DFT results

Q: What does optB86b-vdW on r2SCAN geometries give for vacancy-mediated Ta diffusion in orthorhombic molybdenum mononitride in Pnma (substituting for Mo, with an Mo vacancy partner, cell setting b < c < a, rich conditions bounded by the elemental phases or by spontaneous vacancy formation, other compounds neglected) (remark: the same calculation in r2SCAN missed its lab check; the perfect host can distort, which makes this less sure; a lower path may be missing; diffusion in real samples may be far faster)?
A: The Q with thermal equilibrium vacancies (Mo-rich limit) is 3.96 eV and the Q with thermal equilibrium vacancies (N-rich limit) is 2.88 eV.

Q: What does r2SCAN with half a core hole give for an O atom (neighbours Zn at 1.95 Å (which has 4 O), Zn at 1.96 Å (3 O), Zn at 2.05 Å (3 O), In at 2.13 Å (5 O); 3.35 Å from the defect) at an O vacancy (charge 0; the missing O was bonded to 1 In and 2 Zn; nearest metals Zn at 1.6 Å, In at 1.8 Å, Zn at 2.1 Å, Zn at 3.8 Å and In at 4.0 Å) in a-InGaZnO4 (low density, 5.24 g/cc) (remark: such values missed their lab check; a learned potential made the glass)?
A: The defect-induced shift of the same atom's O K-edge onset is -0.25 eV and the shift in the center of gravity of the O K-edge absorption relative to the same atom without the defect is 0.28 eV.

Q: What does HSE06 + transition-state theory with r2SCAN prefactors give for an O vacancy in amorphous In-Ga-Zn oxide (In:Ga:Zn = 10:1:1) (177-atom sample no. 7) (remark: a learned potential made the glass; not checked against measurements; corrected for the glass's own relaxation)?
A: The log₁₀(D / cm² s⁻¹) at 200 °C for E_F = E_CBM, including trapping at q = 0 is -14.3.

Task: estimate the PBE0-D3(BJ)//ωB97X-D3(BJ) result for the gas-phase dissociative electron attachment e⁻ + CoCp(CO)(py) → CoCp(CO)⁻ + pyridine (py: pyridine) (remark: not checked against measurements; a ground state's spin is unsure).
Answer: thermochemical threshold E_th(0 K) -0.19 eV

Task: estimate the r2SCAN+rVV10 result for a short-circuited CoAl(110)/Hf0.5Zr0.5O2(001)/CoAl(110) capacitor with a ferroelectric Pca2_1 film (8 cation planes thick, ordered alloy, CsCl-type CoAl strained to fit the film, abrupt single-domain model, polarization counted from cubic fluorite, polarized from bottom to top, with one O vacancy in the outermost layer at the bottom interface, one per 79 Å², neutral cell, planes counted from the interface that the polarization points away from) (remark: not checked against measurements; the electrode is strained by up to 6.9%).
Answer: defect-induced band shift in cation layer 7 with respect to the Fermi level 0.02 eV and defect-induced band shift in cation layer 8 with respect to the Fermi level 0.00 eV

Task: estimate the DFT (r2SCAN) result for one impact of a neutral 25 eV Xe atom on amorphous SiO2 with a free OH surface concentration of 1.4 × 10¹⁴ cm⁻² (perpendicular impact, aimed 0.34 Å laterally from an O atom 0.6 Å beneath the top and 1.46 Å from a Si atom 1.2 Å beneath the top, 0 K slab, at the instant of greatest force on the projectile) (remark: not checked against measurements; one trajectory, not a mean; a learned potential made the glass).
Answer: E_pot − E_pot(slab at rest, projectile at ∞) 5.08 eV

Task: estimate the r2SCAN+rVV10 result for a single Na atom adsorbed on clean MgO(100) (remark: this method missed its lab check on metal adatoms).
Answer: adsorption energy referenced to the isolated gas-phase atom (negative if bound) -0.418 eV

Task: estimate the RPBE//rev-vdW-DF2 result for (CH3)3CNH2 adsorbed on Rh(111) precovered with 9.9 F per nm² (1.01 nm² cell) (remark: the same calculation in rev-vdW-DF2 missed its lab check on clean surfaces).
Answer: E_ads (negative if bound) -0.90 eV and ΔE_ads relative to the clean surface (positive = weaker adsorption) -0.58 eV

Q: What does ωB97M-V/SMD//B3LYP-D4 give for the aqueous cleavage of the Si-Si bond of Si(SiH3)2F-SiH3 (a cluster model of silicon) by HF with H3O⁺ (3 further explicit waters, etchant at 1 mol/L, its parts already together, associative path) (remark: this method missed its lab check; the change with temperature is unreliable)?
A: The ΔG‡ at 80 °C (maximum rise in G from the reactants or any prior minimum) is 137.0 kJ/mol and the log10 k (Eyring, per bond, k in s⁻¹, 80 °C, 1 M preassociated etchant) is -7.4.

Q: What does RPBE on r2SCAN+rVV10 geometries give for a slab of Pca2_1 Hf0.5Zr0.5O2(111) in contact on both sides with the (111) surface of short-circuited platinum electrodes (6 cation planes thick, ordered alloy, fcc Pt strained to fit the film, abrupt single-domain model, polarization counted from cubic fluorite, with 1 O removed for each outermost cation at its top interface, polarized away from the top interface) (remark: the same calculation in HSE06 missed its lab check)?
A: The electron Schottky barrier height with polarization pointing away from the interface is 1.46 eV, the electron SBH at the interface on the head side of the polarization vector is 2.14 eV, the Φ_p (P pointing away from the interface) is 2.70 eV and the p-type Schottky barrier with polarisation pointing towards the interface is 2.03 eV.

Task: estimate the PBEsol on HSE06 geometries result for the Ca-C pair (Ca_Al–C_Al) in alpha-aluminium oxide (charge +1, spin 1/2, about C1 symmetry, nucleus: Al with 6 O at 1.84 to 1.97 Å, 3.85 Å from the atom with the most spin) (remark: a lower, rearranged state exists).
Answer: atomic spin population (Voronoi partitioning) 0.011 electrons

Q: What does optB88-vdW//rev-vdW-DF2 give for MoBr4(a) → MoBr3(a) + Br(a) on the Mo(110) surface with a preadsorbed aluminum density of 14.3 atoms/nm² (surface cell area 1.12 nm²) (remark: the same calculation in rev-vdW-DF2 missed its lab check on clean surfaces' barriers; it may split as it lands)?
A: The forward activation barrier from the adsorbed reactant is 0.14 eV.

Q: What does DFT (r2SCAN) give for Al replacing Nb (Al_Nb) in hexagonal niobium diboride in P6/mmm (remark: not checked against measurements; the ideal crystal is unstable in this method)?
A: The Al impurity formation energy, referenced to bulk Al and bulk Nb is 2.32 eV.

Task: estimate the hybrid DFT (HSE06) result for Ca on Y's site next to Zr on Y's site in cubic Y2O3 in Ia-3 (charge +1, spin 1/2, on the Y site with 6 O at a mean 2.28 Å and the Y site with 6 O at a mean 2.28 Å, about C1 symmetry, nucleus: O with 4 Y at 2.22 to 2.37 Å, 2.98 Å from the atom with the most spin).
Answer: ¹⁷O A-tensor eigenvalue of smallest magnitude 0.32 MHz, oxygen-17 hyperfine interaction tensor eigenvalue with the middle absolute value 0.51 MHz, oxygen-17 hyperfine interaction tensor eigenvalue farthest from zero -22.1 MHz and core contribution to the ¹⁷O Fermi contact term 6.27 MHz

Q: What does ωB97X-D3(BJ) give for the gas-phase insertion reaction of GeH2 with TiI4 giving Ti(GeH2I)I3 (remark: a species has a lower, rearranged form)?
A: The Hirshfeld partial charge on Ti in the reaction product is 0.17 e and the Hirshfeld partial charge on Ge in the reaction product is 0.14 e.

Q: What does rev-vdW-DF2 give for Ir(acac)3 adsorbed on Ir(211) precovered with 5.5 NH per nm² (1.82 nm² cell, acac: acetylacetonate) (remark: the layer rearranges into a higher form than its reference, and a lower one may exist; the search may have missed a lower arrangement of the layer)?
A: The shortest C–Ir bond length between adsorbate and surface is 2.14 angstrom, the shortest O–Ir bond length between adsorbate and surface is 2.11 angstrom, the longest carbon-carbon bond length in the adsorbate is 1.51 angstrom, the longest intra-adsorbate Ir-O bond length is 2.04 angstrom and the longest intra-adsorbate C-O bond length is 1.42 angstrom.